| Formula | Case | Functional | Remark | Result |
|---|---|---|---|---|
| amorphous In-Ga oxide (In:Ga = 1:2) | O atom (neighbours Ga at 1.84 Å (which has 5 O), Ga at 1.85 Å (4 O), In at 2.15 Å (6 O)), defect-free, quenched sample 7, 1 eV broadening, energy scale calibrated to ZnO's measured peak | r²SCAN with half a core hole | not checked against measurements; a learned potential made the glass | peak cross-section of the O K-edge absorption (1st of 3 peaks) 1.11 Mb; peak cross-section of the O K-edge absorption (2nd of 3 peaks) 0.99 Mb; peak cross-section of the O K-edge absorption (3rd of 3 peaks) 0.78 Mb |
| amorphous Ga-Zn-O with Ga:Zn = 1:1 | O atom (neighbours Ga at 1.94 Å (which has 4 O), Zn at 2.01 Å (4 O), Zn at 2.04 Å (4 O), Ga at 2.14 Å (4 O); 2.61 Å from the defect) at an O vacancy (charge 0; the missing O was bonded to 3 Ga; nearest metals Ga at 1.6 Å, Ga at 1.7 Å, Ga at 2.4 Å, Zn at 3.0 Å and Zn at 3.4 Å), 1 eV broadening, energy scale calibrated to ZnO's measured peak | r²SCAN with a full core hole | not checked against measurements; a learned potential made the glass | peak cross-section of the O K-edge absorption (1st of 2 peaks) 1.53 Mb; peak cross-section of the O K-edge absorption (2nd of 2 peaks) 0.64 Mb |
| amorphous mixed oxide of indium, gallium and zinc in the atomic proportions 2:3:1 | O atom (neighbours Ga at 1.96 Å (which has 4 O), In at 2.22 Å (5 O), In at 2.27 Å (5 O), In at 2.30 Å (6 O); 2.42 Å from the defect) at an O vacancy (charge +2; the missing O was bonded to 4 In; nearest metals In at 2.2 Å, In at 2.4 Å, In at 2.6 Å, Ga at 2.7 Å and In at 2.8 Å), 1 eV broadening, energy scale calibrated to ZnO's measured peak | r²SCAN with half a core hole | not checked against measurements; a learned potential made the glass | peak cross-section of the O K-edge absorption (1st of 4 peaks) 1.63 Mb; peak cross-section of the O K-edge absorption (2nd of 4 peaks) 0.74 Mb; peak cross-section of the O K-edge absorption (3rd of 4 peaks) 0.51 Mb; peak cross-section of the O K-edge absorption (4th of 4 peaks) 0.51 Mb |
| amorphous phase of InGaZnO4 (3 K/ps quench) | O atom (neighbours Ga at 1.85 Å (which has 4 O), Zn at 1.90 Å (4 O), Zn at 2.07 Å (5 O)), defect-free, quenched sample 5, 1 eV broadening, energy scale calibrated to ZnO's measured peak | r²SCAN with a full core hole | not checked against measurements; a learned potential made the glass | peak cross-section of the O K-edge absorption (1st of 3 peaks) 1.41 Mb; peak cross-section of the O K-edge absorption (2nd of 3 peaks) 0.54 Mb; peak cross-section of the O K-edge absorption (3rd of 3 peaks) 0.46 Mb |
| amorphous mixed oxide of indium, gallium and zinc in the atomic proportions 3:2:1 | O atom (of a hydroxyl; neighbours Zn at 2.03 Å (which has 4 O), In at 2.23 Å (5 O), In at 2.24 Å (6 O); H at 0.969 Å; 0.97 Å from the defect) at interstitial H (charge +1; as a hydroxyl; nearest metals Zn at 2.3 Å, In at 2.4 Å, In at 2.6 Å, In at 2.7 Å and In at 3.5 Å), 1 eV broadening, energy scale calibrated to ZnO's measured peak | r²SCAN with a full core hole | not checked against measurements; a learned potential made the glass | peak cross-section of the O K-edge absorption (1st of 3 peaks) 1.05 Mb; peak cross-section of the O K-edge absorption (2nd of 3 peaks) 1.15 Mb; peak cross-section of the O K-edge absorption (3rd of 3 peaks) 0.74 Mb |
| amorphous mixed oxide of indium, gallium and zinc in the atomic proportions 1:4:1 | O atom (neighbours Ga at 1.91 Å (which has 5 O), Ga at 1.97 Å (6 O), Ga at 2.02 Å (5 O), Zn at 2.17 Å (5 O)), defect-free, quenched sample 7, 1 eV broadening, energy scale calibrated to ZnO's measured peak | LAK with a full core hole on r²SCAN geometries | not checked against measurements; a learned potential made the glass | peak cross-section of the O K-edge absorption (1st of 2 peaks) 0.85 Mb; peak cross-section of the O K-edge absorption (2nd of 2 peaks) 1.23 Mb |
| amorphous In-Zn oxide (In:Zn = 1:5) | O atom (neighbours Zn at 1.94 Å (which has 4 O), Zn at 1.98 Å (4 O), Zn at 2.02 Å (5 O), In at 2.13 Å (5 O)), defect-free, quenched sample 2, 1 eV broadening, energy scale calibrated to ZnO's measured peak | r²SCAN with half a core hole | not checked against measurements; a learned potential made the glass | peak cross-section of the O K-edge absorption (1st of 3 peaks) 1.04 Mb; peak cross-section of the O K-edge absorption (2nd of 3 peaks) 1.11 Mb; peak cross-section of the O K-edge absorption (3rd of 3 peaks) 0.57 Mb |
| amorphous Ga-Zn-O with Ga:Zn = 2:1 | O atom (neighbours Ga at 1.97 Å (which has 4 O), Zn at 1.97 Å (4 O), Zn at 2.10 Å (4 O), Zn at 2.11 Å (4 O); 3.89 Å from the defect) at an O vacancy (charge 0; the missing O was bonded to 3 Ga; nearest metals Ga at 1.6 Å, Ga at 1.7 Å, Zn at 3.4 Å, Zn at 3.4 Å and Ga at 3.5 Å), 1 eV broadening, energy scale calibrated to ZnO's measured peak | r²SCAN with half a core hole | not checked against measurements; a learned potential made the glass; includes a lasting rearrangement of the glass | peak cross-section of the O K-edge absorption (1st of 3 peaks) 1.72 Mb; peak cross-section of the O K-edge absorption (2nd of 3 peaks) 0.65 Mb; peak cross-section of the O K-edge absorption (3rd of 3 peaks) 0.55 Mb |
| amorphous Ga-Zn-O with Ga:Zn = 1:2 | O atom (neighbours Zn at 1.93 Å (which has 4 O), Zn at 1.97 Å (4 O), Zn at 2.02 Å (4 O), Ga at 2.07 Å (5 O)), defect-free, quenched sample 7, 1 eV broadening, energy scale calibrated to ZnO's measured peak | LAK with a full core hole on r²SCAN geometries | not checked against measurements; a learned potential made the glass | peak cross-section of the O K-edge absorption (1st of 2 peaks) 1.16 Mb; peak cross-section of the O K-edge absorption (2nd of 2 peaks) 0.61 Mb |
| amorphous In-Zn oxide (In:Zn = 2:1) | O atom (neighbours In at 2.14 Å (which has 6 O), In at 2.14 Å (6 O), In at 2.16 Å (6 O), In at 2.26 Å (6 O)), defect-free, quenched sample 8, 1 eV broadening, energy scale calibrated to ZnO's measured peak | LAK with a full core hole on r²SCAN geometries | not checked against measurements; a learned potential made the glass | peak cross-section of the O K-edge absorption (1st of 2 peaks) 0.96 Mb; peak cross-section of the O K-edge absorption (2nd of 2 peaks) 0.94 Mb |
| amorphous mixed oxide of indium, gallium and zinc in the atomic proportions 1:3:6 | O atom (neighbours Zn at 1.88 Å (which has 3 O), Ga at 1.94 Å (4 O), Zn at 2.04 Å (4 O), Zn at 2.22 Å (4 O); 2.75 Å from the defect) at an O vacancy (charge +2; the missing O was bonded to 4 Zn; nearest metals Zn at 2.1 Å, Zn at 2.6 Å, Zn at 2.8 Å, Zn at 2.9 Å and Ga at 3.5 Å), 1 eV broadening, energy scale calibrated to ZnO's measured peak | LAK with a full core hole on r²SCAN geometries | not checked against measurements; a learned potential made the glass | peak cross-section of the O K-edge absorption (1st of 3 peaks) 1.07 Mb; peak cross-section of the O K-edge absorption (2nd of 3 peaks) 0.84 Mb; peak cross-section of the O K-edge absorption (3rd of 3 peaks) 0.49 Mb |
| amorphous mixed oxide of indium, gallium and zinc in the atomic proportions 1:2:1 | O atom (neighbours Ga at 1.82 Å (which has 4 O), In at 2.12 Å (6 O), In at 2.19 Å (5 O)), defect-free, quenched sample 8, 1 eV broadening, energy scale calibrated to ZnO's measured peak | LAK with a full core hole on r²SCAN geometries | not checked against measurements; a learned potential made the glass | peak cross-section of the O K-edge absorption (1st of 3 peaks) 0.96 Mb; peak cross-section of the O K-edge absorption (2nd of 3 peaks) 0.87 Mb; peak cross-section of the O K-edge absorption (3rd of 3 peaks) 0.38 Mb |
| amorphous Ga-Zn-O with Ga:Zn = 1:5 | O atom (neighbours Ga at 1.80 Å (which has 3 O), Zn at 2.06 Å (4 O), Zn at 2.11 Å (4 O), Zn at 2.16 Å (4 O); 2.41 Å from the defect) at an O vacancy (charge +2; the missing O was bonded to 2 Ga and 1 Zn; nearest metals Ga at 1.9 Å, Zn at 2.2 Å, Zn at 3.3 Å, Zn at 3.5 Å and Zn at 3.5 Å), 1 eV broadening, energy scale calibrated to ZnO's measured peak | r²SCAN with a full core hole | not checked against measurements; a learned potential made the glass; includes a lasting rearrangement of the glass | peak cross-section of the O K-edge absorption (1st of 4 peaks) 1.03 Mb; peak cross-section of the O K-edge absorption (2nd of 4 peaks) 0.84 Mb; peak cross-section of the O K-edge absorption (3rd of 4 peaks) 0.59 Mb; peak cross-section of the O K-edge absorption (4th of 4 peaks) 0.44 Mb |
| amorphous mixed oxide of indium, gallium and zinc in the atomic proportions 1:1:2 | O atom (of a hydroxyl; neighbours In at 2.18 Å (which has 6 O), In at 2.19 Å (6 O); H at 0.970 Å; 0.97 Å from the defect) at interstitial H (charge +1; as a hydroxyl; nearest metals In at 2.7 Å, In at 2.8 Å, Zn at 2.9 Å, Zn at 2.9 Å and Ga at 3.1 Å), 1 eV broadening, energy scale calibrated to ZnO's measured peak | r²SCAN with half a core hole | not checked against measurements; a learned potential made the glass | peak cross-section of the O K-edge absorption (1st of 3 peaks) 0.92 Mb; peak cross-section of the O K-edge absorption (2nd of 3 peaks) 1.02 Mb; peak cross-section of the O K-edge absorption (3rd of 3 peaks) 0.57 Mb |
| amorphous In-Ga-O with In:Ga = 1:5 | O atom (neighbours Ga at 1.82 Å (which has 4 O), Ga at 1.97 Å (4 O), In at 2.10 Å (5 O); 2.28 Å from the defect) at an O vacancy (charge +2; the missing O was bonded to 1 In and 2 Ga; nearest metals Ga at 2.2 Å, In at 2.3 Å, Ga at 2.7 Å, Ga at 2.9 Å and Ga at 3.3 Å), 1 eV broadening, energy scale calibrated to ZnO's measured peak | r²SCAN with a full core hole | not checked against measurements; a learned potential made the glass | peak cross-section of the O K-edge absorption (1st of 2 peaks) 1.17 Mb; peak cross-section of the O K-edge absorption (2nd of 2 peaks) 0.81 Mb |
| amorphous mixed oxide of indium, gallium and zinc in the atomic proportions 2:1:1 | O atom (neighbours Ga at 1.83 Å (which has 4 O), Zn at 1.90 Å (4 O), In at 2.11 Å (6 O)), defect-free, quenched sample 7, 1 eV broadening, energy scale calibrated to ZnO's measured peak | r²SCAN with half a core hole | not checked against measurements; a learned potential made the glass | peak cross-section of the O K-edge absorption (the only peak) 1.08 Mb |
| amorphous mixed oxide of indium, gallium and zinc in the atomic proportions 2:1:3 | O atom (neighbours Ga at 1.90 Å (which has 5 O), Zn at 1.91 Å (5 O), Zn at 1.92 Å (4 O)), defect-free, quenched sample 2, 1 eV broadening, energy scale calibrated to ZnO's measured peak | r²SCAN with a full core hole | not checked against measurements; a learned potential made the glass | peak cross-section of the O K-edge absorption (1st of 2 peaks) 0.90 Mb; peak cross-section of the O K-edge absorption (2nd of 2 peaks) 0.85 Mb |
| amorphous In-Zn-O with In:Zn = 1:2 | O atom (of a hydroxyl; neighbours Zn at 1.95 Å (which has 4 O), Zn at 1.97 Å (4 O), Zn at 2.03 Å (4 O); H at 1.028 Å; 1.03 Å from the defect) at interstitial H (charge +1; as a hydroxyl; nearest metals Zn at 2.3 Å, Zn at 2.4 Å, Zn at 2.6 Å, Zn at 2.6 Å and Zn at 2.6 Å), 1 eV broadening, energy scale calibrated to ZnO's measured peak | LAK with a full core hole on r²SCAN geometries | not checked against measurements; a learned potential made the glass | peak cross-section of the O K-edge absorption (1st of 2 peaks) 0.96 Mb; peak cross-section of the O K-edge absorption (2nd of 2 peaks) 1.35 Mb |
| amorphous mixed oxide of indium, gallium and zinc in the atomic proportions 10:1:1 | O atom (neighbours In at 2.16 Å (which has 5 O), In at 2.18 Å (5 O), Zn at 2.22 Å (5 O), In at 2.29 Å (6 O); 2.15 Å from the defect) at an O vacancy (charge +2; the missing O was bonded to 2 In and 1 Zn; nearest metals Zn at 1.7 Å, In at 2.5 Å, In at 2.6 Å, In at 3.4 Å and In at 3.5 Å), 1 eV broadening, energy scale calibrated to ZnO's measured peak | r²SCAN with a full core hole | not checked against measurements; a learned potential made the glass | peak cross-section of the O K-edge absorption (1st of 3 peaks) 1.09 Mb; peak cross-section of the O K-edge absorption (2nd of 3 peaks) 0.61 Mb; peak cross-section of the O K-edge absorption (3rd of 3 peaks) 0.58 Mb |
| amorphous In-Zn-O with In:Zn = 5:1 | O atom (neighbours Zn at 1.93 Å (which has 5 O), In at 2.10 Å (5 O), In at 2.14 Å (6 O)), defect-free, quenched sample 3, 1 eV broadening, energy scale calibrated to ZnO's measured peak | LAK with a full core hole on r²SCAN geometries | not checked against measurements; a learned potential made the glass | peak cross-section of the O K-edge absorption (1st of 2 peaks) 0.99 Mb; peak cross-section of the O K-edge absorption (2nd of 2 peaks) 0.53 Mb |
| amorphous In-Zn-O with In:Zn = 1:3 | O atom (neighbours Zn at 1.96 Å (which has 4 O), Zn at 2.00 Å (4 O), Zn at 2.01 Å (4 O), In at 2.37 Å (6 O)), defect-free, quenched sample 6, 1 eV broadening, energy scale calibrated to ZnO's measured peak | LAK with a full core hole on r²SCAN geometries | not checked against measurements; a learned potential made the glass | peak cross-section of the O K-edge absorption (1st of 3 peaks) 0.99 Mb; peak cross-section of the O K-edge absorption (2nd of 3 peaks) 0.86 Mb; peak cross-section of the O K-edge absorption (3rd of 3 peaks) 0.49 Mb |